Calculated properties

compound & case & functional & remark & result \\
\hline
a-Hf2Si2O5N2 & reaction Hf-O + H2O → Hf-OH + H-O of one molecule with one Hf-O bond, at one 1.96 Å bond picked for a low product, with the attacked Hf bonded to 6 O, and the leaving O to 2 Hf at an angle of 147° to the bond & r²SCAN+rVV10 & this method missed its lab check on reaction energies; a learned potential made the glass; other bonds change too; the search is unsure in glasses with a metal; the attacked bond doesn't fully break & reaction energy ΔE referenced to the isolated molecule and the bare glass, negative if favorable -2.45 eV \\
CN dissociation (CN* → C* + N*) on Rh(111) with atomic carbon preadsorbed at 4.0 nm⁻² & 1.01 nm² cell & optB88-vdW//rev-vdW-DF2 & not checked against measurements; the layer rearranges into a higher form than its reference, and a lower one may exist & reaction energy relative to isolated adsorbed species, without coadsorbate interactions 0.33 eV \\
decomposition SiHCl2* → SiHCl* + Cl* over MnP-structured RhSi (011), Si termination, axes b < a < c & - & RPBE//rev-vdW-DF2 & not checked against measurements & reaction energy relative to isolated adsorbed species, without coadsorbate interactions -0.35 eV \\
splitting of surface-bound SiHN(CH3)2 into surface-bound SiN(CH3)2 and one hydrogen adatom on the silicon/titanium-terminated (131) face of C54 TiSi2 (a-axis shortest, c-axis longest) & - & RPBE//rev-vdW-DF2 & not checked against measurements & reaction energy relative to isolated adsorbed species, without coadsorbate interactions 0.01 eV \\
*CH2N → *HCN + *H over Mo(321) & - & r²SCAN+rVV10//rev-vdW-DF2 & not checked against measurements & reaction energy relative to isolated adsorbed species, without coadsorbate interactions -0.50 eV \\
CH3CCHC* dissociation to CH2CCHC* + H* on the CoSi2(110) surface exposing both Co and Si & - & r²SCAN+rVV10//rev-vdW-DF2 & not checked against measurements & reaction energy relative to isolated adsorbed species, without coadsorbate interactions 0.08 eV \\
amorphous silicon nitride with excess silicon and 13 at.% incorporated H (SiN:H, simulated as Si52N56H16) & reaction Si-N + NH3 → Si-NH2 + H-N of one molecule with one Si-N bond, mean over 3 typical bonds & r²SCAN on r²SCAN+rVV10 geometries & the same calculation in r2SCAN+rVV10 missed its lab check on reaction energies; the glass is a bond-switching model; many such bonds gave no path; at some sites the attacked bond doesn't fully break; at some sites it includes a lasting rearrangement of the glass & reaction energy ΔE referenced to the isolated molecule and the bare glass, negative if favorable 1.88 eV \\
reaction BC* → B* + C* on Si-terminated tetragonal WSi2(112) & - & optB88-vdW//rev-vdW-DF2 & not checked against measurements; an adsorbed atom has sunk below the surface; the surface itself rearranges & reaction energy relative to isolated adsorbed species, without coadsorbate interactions 0.82 eV \\
clean (110) surface of tungsten & reaction Hf(MeCp)2Me(OMe) → Hf(MeCp)2(OMe)* + Me* (Hf(MeCp)2Me(OMe) = methoxo(methyl)bis(methylcyclopentadienyl)hafnium) at a full inhibitor layer of acetylacetone (enol) (bound by Hacac → C5H7O2* + ½ H2; 2.7 per nm²), 1.48 nm² cell & rev-vdW-DF2//r²SCAN+rVV10 & not checked against measurements; the inhibitors move aside, over an unknown barrier & E(adsorbed products) − E(separated reactants) 1.02 eV \\
elementary step H2O* + * → OH* + H* on NbSi2(10-12) with Si termination & - & RPBE//rev-vdW-DF2 & not checked against measurements & reaction energy relative to isolated adsorbed species, without coadsorbate interactions -1.04 eV \\
amorphous Al2O3 with 7.2×10¹⁴ OH/cm² & reaction EtSH → SEt* + H* (by S-H scission; EtSH = ethanethiol), 1.11 nm² cell & optB88-vdW//r²SCAN+rVV10 & not checked against measurements; one patch of a glass that a learned potential made; the slab has a lower form & E(adsorbed products) − E(separated reactants) -0.28 eV \\
amorphous SiO2 with one OH group to six Si (modelled as Si36O75H6) & reaction Si-O + HCl → Si-Cl + H-O of one molecule with one Si-O bond, at one 1.61 Å bond picked for a low transition state, with the attacked Si bonded to 4 O, and the leaving O to 2 Si at an angle of 140° to the bond & r²SCAN+rVV10 & this method missed its lab check on reaction energies; the glass is a bond-switching model & reaction energy ΔE referenced to the isolated molecule and the bare glass, negative if favorable 0.33 eV \\
the reaction AlH(CH3)Cl* → AlH(CH3)* + Cl* on Al-terminated Al3Ti(110) & - & r²SCAN+rVV10//rev-vdW-DF2 & this method puts whole depositions too far uphill & reaction energy relative to isolated adsorbed species, without coadsorbate interactions 0.23 eV \\
surface step NH3* + O* → NH2* + OH* on the Ni/Si-terminated (111) face of NiSi & - & RPBE//rev-vdW-DF2 & not checked against measurements & reaction energy relative to isolated adsorbed species, without coadsorbate interactions -0.14 eV \\
bond scission of adsorbed Ru(C2H5)Cl3 that gives RuCl3* and C2H5* on the Al-terminated (100) surface of RuAl & - & rev-vdW-DF2 & this method puts whole depositions too far uphill; a bond is so stretched that an adsorbate may be little more than its pieces & reaction energy relative to isolated adsorbed species, without coadsorbate interactions 0.41 eV \\
reaction Al(N(CH3)2)2(EtCp)* → Al(N(CH3)2)(EtCp)* + N(CH3)2* on Al/Ni-terminated NiAl(110) & - & rev-vdW-DF2 & this method puts whole depositions too far uphill & reaction energy relative to isolated adsorbed species, without coadsorbate interactions 0.11 eV \\
surface reaction CCHCO_ads → CHC_ads + CO_ads over Ru(10-15) & - & r²SCAN+rVV10//rev-vdW-DF2 & not checked against measurements & reaction energy relative to isolated adsorbed species, without coadsorbate interactions -1.16 eV \\
H loss from SiH3OC(CH3)(CHC(CH3)(O))* to form SiH2OC(CH3)(CHC(CH3)(O))* + H* on PtSi(011) (Si-terminated, axis convention b < a < c) & - & optB88-vdW//rev-vdW-DF2 & not checked against measurements; a lower, chelated state may have been missed & reaction energy relative to isolated adsorbed species, without coadsorbate interactions -0.81 eV \\
dissociation of adsorbed HN(CH3)2 into adsorbed N(CH3)2 and an adsorbed H atom on Ni-terminated δ-Ni2Si(100) (axes b < a < c) & - & optB88-vdW//rev-vdW-DF2 & not checked against measurements & reaction energy relative to isolated adsorbed species, without coadsorbate interactions 0.35 eV \\
clean (0001) surface of cobalt & reaction Ru(EtCp)(NC4H4) → Ru(EtCp)* + NC4H4* (Ru(EtCp)(NC4H4) = (ethylcyclopentadienyl)(pyrrolyl)ruthenium), 0.84 nm² cell & r²SCAN+rVV10 & not checked against measurements & E(adsorbed products) − E(separated reactants) -2.35 eV \\
reaction Ti(NH2)CpCl2* → Ti(HCl)Cp(NH)Cl* on N/Ti-terminated TiN(100) & - & RPBE//rev-vdW-DF2 & this method puts whole depositions too far uphill & reaction energy relative to isolated adsorbed species, without coadsorbate interactions 3.16 eV \\
*CH3C(O)2N → *CH3C(O)N + *O over Cu(111) & - & optB88-vdW//rev-vdW-DF2 & not checked against measurements & reaction energy relative to isolated adsorbed species, without coadsorbate interactions -1.33 eV \\
amorphous Si3N4 with 4.3 NH2 and 4.3 NH per 100 Å² of surface & reaction MoOF4 → MoOF3* + F* at a full inhibitor layer of acetic acid (bound by AcOH + NH2* → C2H3O2* + NH3; 4.3 per nm²), 1.16 nm² cell & HSE06-D3(BJ)//r²SCAN+rVV10 & not checked against measurements; its edge-sharing tetrahedra may be unusually reactive; one patch of a glass that a learned potential made; other bonds change too; the slab has a lower form & E(adsorbed products) − E(separated reactants) -1.36 eV \\
the reaction SiH3Cl* → SiH2Cl* + H* on Mo/Si-terminated tetragonal MoSi2(110) & - & rev-vdW-DF2 & not checked against measurements & reaction energy relative to isolated adsorbed species, without coadsorbate interactions 0.14 eV \\
hydrogenated amorphous carbon (a-C:H) with 36% H (modelled as C96H54) & reaction C=C + HF → C(F)-CH of one molecule with one C=C bond, at one 1.32 Å bond picked as typical, with the attacked C bonded to 3 C, and the double bond's other C to 3 C at angles of 116° and 126° to the bond & r²SCAN+rVV10 & this method missed its lab check on reaction energies; the glass is a bond-switching model & reaction energy ΔE referenced to the isolated molecule and the bare glass, negative if favorable 0.49 eV \\
low-cristobalite SiO2(101) carrying 4.9 surface-bound NH2 species per nm² & reaction NH2* + aniline → NHPh* + NH3, 1.63 nm² cell & HSE06-D3(BJ)//r²SCAN+rVV10 & not checked against measurements; the slab has a lower form; the surface is metastable, as it has a lower form & E(adsorbed products) − E(separated reactants) -0.76 eV; ΔE, separated reactants → separated products -0.32 eV; energy cost of desorbing the volatile by-product 0.44 eV \\
the reaction Al(N(CH3)2)2(Me-amd)* → Al(N(CH3)2)(Me-amd)* + N(CH3)2* on Al/Rh-terminated RhAl(110) & Me-amd: N,N'-dimethylacetamidinate & optB88-vdW//rev-vdW-DF2 & this method puts whole depositions too far uphill & reaction energy relative to isolated adsorbed species, without coadsorbate interactions -0.17 eV \\
organosilicate glass (SiCOH) with 25% of its bridges as Si-CH2-Si (Si32C16O48H32 model) & reaction Si-C + H2 → Si-H + H-C of one molecule with one Si-C bond, at one 1.88 Å bond picked as typical, with the attacked Si bonded to 2 O and 2 C, and the leaving C to 2 H and 2 Si at angles of 107°, 108° and 118° to the bond & r²SCAN+rVV10 & this method missed its lab check on reaction energies; the glass is a bond-switching model & reaction energy ΔE referenced to the isolated molecule and the bare glass, negative if favorable 0.39 eV \\
decomposition of adsorbed Mo((CH3)3CN) to an adsorbed Mo atom and adsorbed (CH3)3CN on the Si-terminated (110) surface of Mo5Si3 & - & rev-vdW-DF2 & this method puts whole depositions too far uphill & reaction energy relative to isolated adsorbed species, without coadsorbate interactions 0.39 eV \\
cleavage of the acetylacetonate ligand from adsorbed AlH2(acac) on Al/Co-terminated CoAl(110) (both fragments remaining adsorbed) & acac: acetylacetonate & optB88-vdW//rev-vdW-DF2 & this method puts whole depositions too far uphill & reaction energy relative to isolated adsorbed species, without coadsorbate interactions 1.18 eV \\
otherwise clean Si(001) 2×1 surface with one Ge atom in the nearest equivalent outermost-layer site not bonded to the site & reaction SiH2Cl* → SiH2* + Cl* (decomposition of an adsorbed fragment; the group's Cl moves to a surface Si atom that is three or more bonds from its site, and its Si atom bonds to a surface Si atom that is two bonds from its site) at the two atoms of one dimer (Si-SiH2Cl and Si-Cl), 2.36 nm² cell & rev-vdW-DF2//r²SCAN+rVV10 & not checked against measurements; the path was followed in a higher electronic state & ΔrE -0.40 eV \\
the reaction SiF3CH3* → CH3* + SiF3* on Si-terminated TaSi2(10-12) & - & r²SCAN+rVV10//rev-vdW-DF2 & not checked against measurements & reaction energy relative to isolated adsorbed species, without coadsorbate interactions -0.34 eV \\